DFT results

Within r²SCAN, a (100) surface slab of CaMgPd (approximately 14 Å thick, with Cd on the outermost Mg sites) is found to have a work function of 3.9 eV.
The (001) surface of Rh2ZnIn5 (space group P42/m) (10.7 Å film) was studied in r²SCAN, where its work function equals 4.4 eV.
A (100) surface slab of FeIr$_2$Rh (film thickness ca. 8 Å, Miller indices {110} in the underlying tetragonal lattice, Co substitution at the outermost Fe positions) was studied in HSE (remark: doubtful), where its work function equals 4.9 eV.
Within r²SCAN, the (001) surface of La2Au (space group Pnma) (4.7 Å film) is found to have a work function of 2.5 eV.